First-principles data

tetragonal molybdenum disilicide [I4/mmm, tetragonal], cleavage along a (001) plane doped with Si at Mo sites, C11b, Γ(Si) = 2.44 nm⁻² (1 per 4 2D primitive cells), charge-neutral, cut at a 1.33 Å plane spacing, Si outermost on both sides by PBEsol on rescaled r2SCAN geometries (remark: not checked against measurements) -> change in unrelaxed cleavage energy per Si atom with respect to the pristine crystal -2.40 eV, ideal cleavage strength (rigid separation, estimated at the opening where the r2SCAN stress peaks) 29.0 GPa, estimated change in peak cohesive stress (σ_max − σ_max,pure)/σ_max,pure at the r2SCAN peak-traction opening -19.0 %